DFT results

crystal	space group	system	theory	remark	result
LaZn2GeP	Cmcm	-	r2SCAN	-	theoretical density 6.035 g/cc; mean nearest-neighbour distance 2.528 angstrom; lattice parameter a 4.117 angstrom; cell parameter along the b axis 12.80 angstrom; lattice constant c 7.794 angstrom; average of the 2 shortest interatomic distances from the P site 2.365 angstrom
Y2C3N6	C2/m	+2% uniaxial strain along [010]	PBEsol	-	average volume per atom 13 Å³ per atom
orthorhombic Ti3Nb3Ge4	Amm2	under biaxial strain of +2% in the (001) plane	r2SCAN	-	electronic density of states near the Fermi level (within about 0.2 eV) 0.363 states/eV per atom; strain energy 10.79 meV atom⁻¹; mean in-plane stress (negative in compression) 5.387 GPa
orthorhombic YB2C	Pmma	-	PET-OMat-S (machine-learned potential)	-	Hill shear modulus 124.4 GPa; Hill Young's modulus EH 296.6 GPa; Poisson's ratio from the Hill-averaged bulk and shear moduli 0.192; polycrystalline P-wave velocity 8.466 km s⁻¹; aggregate shear-wave velocity VS 5.227 km s⁻¹; Debye temperature from elastic constants 767.8 K
tetragonal Y2AuPd3	P4mm	+1% axial strain in the [100] direction	r2SCAN	-	lattice constant c 8.947 angstrom; theoretical density 9.807 g/cc; mean nearest-neighbour distance 2.939 angstrom; minimum first-shell coordination distance d_min of Au 2.961 angstrom; distance from Au to its farthest first-shell neighbor 3.011 angstrom; mean strain normal to the load axis -0.377 %
orthorhombic Nb2Ru5Ir	Pmmm	-	PET-OMat-S (machine-learned potential)	-	Hill shear modulus 127.0 GPa; Hill Young's modulus EH 327.5 GPa; Poisson's ratio from the Hill-averaged bulk and shear moduli 0.289; polycrystalline P-wave velocity 5.897 km s⁻¹; aggregate shear-wave velocity VS 3.211 km s⁻¹; Debye temperature from elastic constants 433.5 K
Ti5MoCu4	P4/mmm	-	HSE06	-	calculated energy gap 0.0 eV
monoclinic Pt3Cu4Sn	C2/m	lattice fixed to that of Pt3Pd4Sn	LDA	-	electronic density of states near the Fermi level (within about 0.2 eV) 0.360 states/eV per atom
tetragonal TiFe2In	P4/mmm	-	MS0	doubtful	ΔEf -0.1 eV atom⁻¹
cubic lanthanum zirconium oxide (La2Zr2O7)	Fd-3m	under biaxial strain of +2.4% in the (111) plane	SCAN+rVV10	-	calculated minimum vertical band gap 4.448 eV
tetragonal CaAu2Sn7	I4/mmm	+1.5% axial strain in the [001] direction	PBEsol	doubtful	strain energy 0.299 meV atom⁻¹
CrRh2Te4	C2/m	-3% biaxial strain in the (100) plane	HSE06	-	largest local magnetic moment (spin contribution) 3.510 Bohr magnetons
rhombohedral Cd2Al2O5	R3m	-	MACE-MPA-0 (machine-learned potential)	-	compression modulus 136 GPa
tetragonal Ag8Ga	I4/mmm	-	MACE-MPA-0 (machine-learned potential)	-	average volume per atom 18 Å³ per atom
tetragonal WPd8	I4/mmm	strained +2.4% in shear between [100] and [001]	PBEsol	-	electronic density of states near the Fermi level (within about 0.2 eV) 0.769 states/eV per atom; strain energy 2.919 meV atom⁻¹; shear stress component 2.693 GPa
double perovskite Sr2AlTaO6	Fm-3m	+1.5% biaxial strain in the (110) plane	r2SCAN	-	theoretical density 6.581 g/cc; mean nearest-neighbour distance 2.096 angstrom; minimum first-shell coordination distance d_min of Al 1.919 angstrom; distance from Al to its farthest first-shell neighbor 1.954 angstrom; ε⊥ (normal to the (110) plane) -0.863 %
MgCuCl3	R-3	-	HSE06	-	calculated minimum vertical band gap 4.479 eV
cubic TbAuCu4	F-43m	-	r2SCAN	-	average volume per atom 15 Å³ per atom
tetragonal FeRu5Si4	P4/mmm	-	PET-OMat-S (machine-learned potential)	not the ground state	compression modulus 233 GPa
trigonal PdAuAl2	P-3m1	lattice fixed to that of PdAuIn2	HSE12s	-	electronic density of states near the Fermi level (within about 0.2 eV) 0.389 states/eV per atom; ⟨vF⟩ 9.711 10⁵ m/s
monoclinic NiAl2S4	C2/m	-	PET-OMat-S (machine-learned potential)	not the ground state	ΔEf -0.8 eV atom⁻¹
tetragonal ScAg5As	P4/mmm	-	HSE06	without LO-TO splitting	top zone-centre optical mode 201 cm^-1
trigonal AuGaSSe	P3m1	-	r2SCAN+D3(BJ)	-	lowest zone-centre optic mode frequency (negative when imaginary) 35.71 cm^-1
monoclinic SrPb5Te6	C2/m	-	HSE06	-	conduction-band effective mass 0.17 m₀